Computed values

HfZrTi2N4(110) surface [P4mm], 4.4 Å thick layer | LDA | density of states within about 0.2 eV of the Fermi level: 0.503 states/eV per atom
Ti5MoRu4(110) surface [P4/mmm], 8.6 Å thick layer | r²SCAN | density of states within about 0.2 eV of the Fermi level: 0.824 states/eV per atom
Pt2NiSi4 [R-3m] | PBEsol | density of states within about 0.2 eV of the Fermi level: 0.344 states/eV per atom
Hf2MnIn [P4/mmm] | r²SCAN | density of states within about 0.2 eV of the Fermi level: 0.318 states/eV per atom | mean Fermi velocity: 3.356 10⁵ m/s
Sc2PdAg [Fm-3m] | r2SCAN+rVV10+SOC | density of states within about 0.2 eV of the Fermi level: 0.687 states/eV per atom | mean Fermi velocity: 5.350 10⁵ m/s
Sc3Pt2In(101) surface [P4/mmm], 6.3 Å thick layer | HSE06 (remark: doubtful) | density of states within about 0.2 eV of the Fermi level: 0.738 states/eV per atom
Pt4NiGa [Cmmm] | BLYP | density of states within about 0.2 eV of the Fermi level: 0.856 states/eV per atom | spin polarisation near the Fermi level: -23.09 % | largest spin moment on one atom: 0.512 μB
Pd2B [Pnnm], (110) surface, 6.9 Å film | vdW-DF | density of states within about 0.2 eV of the Fermi level: 0.334 states/eV per atom